Simulation summary

According to PBE0-D3(BJ)//ωB97X-D3(BJ), the gas-phase dissociation Si(SiMe3)F2 → SiF2 + SiMe3 (remark: not checked against measurements) has a bond strength (BDE, 0 K) of 1.56 eV.
At the rev-vdW-DF2//r2SCAN+rVV10 level, the reaction O-[C3H9Si]* + HfCl4 → O-HfCl3* + [C3H9Si]Cl at a full inhibitor layer of (dimethylamino)trimethylsilane (bound by SiMe3(NMe2) + H* → SiC3H9* + C2H7N; 0.7 per nm²) on methylated amorphous SiO2 (a model of SiOCH), with 2.8 Si-CH3 and 1.4 OH per nm² (1.45 nm² cell) (remark: not checked against measurements; one patch of a glass that a learned potential made; the slab may have a lower form) shows a transition-state energy relative to the separated reactants of 1.02 eV, an activation energy E$_{a}$ referenced to the adsorbed state of 1.42 eV, an E(adsorbed products) − E(separated reactants) of -0.44 eV and an overall energy change of reaction from isolated reactants to isolated products of 0.02 eV.